ωB97M-V//ωB97X-D3(BJ) predicts that gaseous Mo(PMe3) (name: (trimethylphosphine)molybdenum) has a Mo(5s) character of the attached electron's orbital after anion fragmentation of 95 % and an excess-electron orbital RMS radius, dissociated anion of 2.8 angstrom.